First-principles data

compound; case; method; remark; result
reaction Al(CH3CH(CH2)CH3)2(Me-amd)* → Al(CH3CH(CH2)CH3)2* + Me-amd* on Al-terminated NiAl(100); Me-amd: N,N'-dimethylacetamidinate; rev-vdW-DF2; -; "Al–N distance in the transition state, breaking bond 3.51 Å; magnitude of the TS imaginary frequency with the slab atoms held fixed 32 1/cm; zero-point energy correction to the forward activation energy -0.08 eV"
reaction Al(Me-amd)* → Al* + Me-amd* on Al/Cu-terminated η2-CuAl(001) (axes b < c < a); Me-amd: N,N'-dimethylacetamidinate; rev-vdW-DF2; "the barrier may be far too high, as the path may not begin at the reactant's lowest pose; DFT didn't follow the whole path"; "Al–N distance in the transition state, breaking bond 2.77 Å; magnitude of the TS imaginary frequency with the slab atoms held fixed 65 1/cm; Bader charge on the adsorbate in the transition state (net) -0.51 e; zero-point energy correction to the forward activation energy 0.01 eV"